compound; case; theory; remark; reaction energy (from the separated reactants to the adsorbed products) [eV]; reaction energy (from the separated reactants to the separated products) [eV]; desorption energy of the gaseous product [eV]
amorphous SiO2 with 4.1 OH per nm²; reaction OH* + PhCOOH → C7H5O2* + H2O (PhCOOH = benzoic acid), 1.45 nm² cell; optB88-vdW//r²SCAN+rVV10; "not checked against measurements; one patch of a glass that a learned potential made; the slab has a lower form"; -1.03; -0.35; 0.68